{"formula": "TiNbAl2", "sg": "P4/mmm, #123", "xc": "r2SCAN", "electric field gradient V_zz at Ti [×10²¹ V/m²]": 3.39, "η_Q(Ti)": 0.00, "abs(C_Q) for Ti [MHz]": 20.2, "highest NQR transition frequency for Ti [MHz]": 4.34, "electric field gradient V_zz at Nb [×10²¹ V/m²]": 4.19, "η_Q(Nb)": 0.00}
{"formula": "Ti4Zn5Al2", "sg": "P2/m, #10", "xc": "r2SCAN", "electric field gradient V_zz at Al [×10²¹ V/m²]": 1.44, "η_Q(Al)": 0.34, "abs(C_Q) for Al [MHz]": 5.09, "highest NQR transition frequency for Al [MHz]": 1.49}
{"formula": "C9H16ClCuNO8", "sg": "P-1, #2", "xc": "r²SCAN+rVV10", "electric field gradient V_zz at N [×10²¹ V/m²]": -2.37, "η_Q(N)": 0.23, "abs(C_Q) for N [MHz]": 1.17, "highest NQR transition frequency for N [MHz]": 0.947, "electric field gradient V_zz at Cu [×10²¹ V/m²]": -13.3, "η_Q(Cu)": 0.14}
{"formula": "Zr3SnB", "sg": "Cmcm, #63", "xc": "r2SCAN", "electric field gradient V_zz at Sn [×10²¹ V/m²]": 16.2, "η_Q(Sn)": 0.62, "electric field gradient V_zz at B [×10²¹ V/m²]": 0.25, "η_Q(B)": 0.11, "abs(C_Q) for B [MHz]": 0.249, "highest NQR transition frequency for B [MHz]": 0.125}